Calculated properties

Q: What does r²SCAN give for AlAs (space group F-43m) (compression ∥ [110], all other σ_ij = 0) (remark: past the first instability in r2SCAN)?
A: The minimum Al–As distance at maximum stress among atoms that are neighbors in the unstrained crystal is 2.38 Å and the maximum Al–As bond length at peak stress (bonds as defined in the unstrained crystal) is 2.42 Å.